## AsSbSTe2 [R3m]
PET-MAD-S 1.6+D3(BJ) (machine-learned potential) results
average volume per atom: 28 Å³/atom